Q: What does r2SCAN+rVV10 give for Tl3BSe3 in No. 11?
A: The highest phonon frequency is 729 cm-1, the highest longitudinal phonon frequency at gamma is 729 cm-1, the mean phonon frequency is 150 cm-1, the Debye temperature of the mean phonon frequency is 288 K, the widest phonon gap is 336 cm-1 and the zero point energy is 27.9 meV/atom.

Q: What does r2SCAN+rVV10 give for Ba2SrIn2As4 in No. 12?
A: The highest phonon frequency is 231 cm-1, the highest longitudinal phonon frequency at gamma is 231 cm-1, the mean phonon frequency is 115 cm-1, the Debye temperature of the mean phonon frequency is 220 K, the widest phonon gap is 8 cm-1 and the zero point energy is 21.4 meV/atom.

Q: What does r2SCAN meta-GGA give for Mg2ScNbO6 in R3?
A: The highest phonon frequency is 791 cm-1, the highest longitudinal phonon frequency at gamma is 791 cm-1, the mean phonon frequency is 383 cm-1, the Debye temperature of the mean phonon frequency is 735 K, the widest phonon gap is 86 cm-1 and the zero point energy is 71.3 meV/atom.

Task: estimate the r2SCAN+U result for Ba2CaCr2O6 in I4/mmm.
Answer: highest phonon frequency 659 cm-1, highest longitudinal phonon frequency at gamma 634 cm-1, mean phonon frequency 297 cm-1, Debye temperature of the mean phonon frequency 570 K, widest phonon gap 0 cm-1 and zero point energy 55.2 meV/atom

Task: estimate the r2SCAN+U result for Mg2NiNb2O8 in C2/c.
Answer: highest phonon frequency 864 cm-1, mean phonon frequency 386 cm-1, Debye temperature of the mean phonon frequency 741 K, widest phonon gap 0 cm-1, zero point energy 71.8 meV/atom and isochoric specific heat at 298 K 0.571 J/(g K)

Q: What does r2SCAN meta-GGA give for Na3AlH6 in P21/c?
A: The highest phonon frequency is 1590 cm-1, the mean phonon frequency is 653 cm-1, the Debye temperature of the mean phonon frequency is 1253 K, the widest phonon gap is 152 cm-1, the zero point energy is 121.5 meV/atom and the isochoric specific heat at 298 K is 1.32 J/(g K).

Q: What does r2SCAN meta-GGA give for PdCrSnO6 in No. 102?
A: The highest phonon frequency is 760 cm-1, the mean phonon frequency is 401 cm-1, the Debye temperature of the mean phonon frequency is 769 K, the widest phonon gap is 31 cm-1, the zero point energy is 74.6 meV/atom and the isochoric specific heat at 298 K is 0.436 J/(g K).

Task: estimate the r2SCAN meta-GGA result for Ta5B6 in No. 65.
Answer: highest phonon frequency 781 cm-1, mean phonon frequency 401 cm-1, Debye temperature of the mean phonon frequency 770 K, widest phonon gap 227 cm-1, zero point energy 74.6 meV/atom and isochoric specific heat at 298 K 0.203 J/(g K)

Task: estimate the r2SCAN meta-GGA result for BaTaTeO6 in No. 163 (remark: has imaginary modes; may be too low, without LO-TO splitting).
Answer: highest phonon frequency 706 cm-1

Q: What does r2SCAN meta-GGA give for Sr3Ga2O6 in I4/mmm?
A: The highest phonon frequency is 695 cm-1, the highest longitudinal phonon frequency at gamma is 695 cm-1, the mean phonon frequency is 290 cm-1, the Debye temperature of the mean phonon frequency is 557 K, the widest phonon gap is 0 cm-1 and the zero point energy is 54.0 meV/atom.

Q: What does r2SCAN+rVV10 give for Ba2GeAs2 in No. 14?
A: The highest phonon frequency is 284 cm-1, the highest longitudinal phonon frequency at gamma is 284 cm-1, the mean phonon frequency is 119 cm-1, the Debye temperature of the mean phonon frequency is 229 K, the widest phonon gap is 41 cm-1 and the zero point energy is 22.2 meV/atom.

Q: What does r2SCAN meta-GGA give for BiGaCr2S6 in P21/m?
A: The highest phonon frequency is 421 cm-1, the highest longitudinal phonon frequency at gamma is 418 cm-1, the mean phonon frequency is 226 cm-1, the Debye temperature of the mean phonon frequency is 434 K, the widest phonon gap is 13 cm-1 and the zero point energy is 42.0 meV/atom.

Q: What does r2SCAN+rVV10 give for Hf(SO4)2·4H2O in No. 70?
A: The highest phonon frequency is 3469 cm-1, the mean phonon frequency is 905 cm-1, the Debye temperature of the mean phonon frequency is 1736 K, the widest phonon gap is 1553 cm-1, the zero point energy is 168.3 meV/atom and the isochoric specific heat at 298 K is 0.675 J/(g K).

Task: estimate the r2SCAN meta-GGA result for BiZrGe2O8 in No. 119 (remark: has imaginary modes; may be too low, without LO-TO splitting).
Answer: highest phonon frequency 863 cm-1

Q: What does r2SCAN meta-GGA give for La2AuO4 in I4/mmm (remark: has imaginary modes; may be too low, without LO-TO splitting)?
A: The highest phonon frequency is 585 cm-1.

Task: estimate the r2SCAN meta-GGA result for ScIn2F6 in No. 2 (remark: has imaginary modes; may be too low, without LO-TO splitting).
Answer: highest phonon frequency 589 cm-1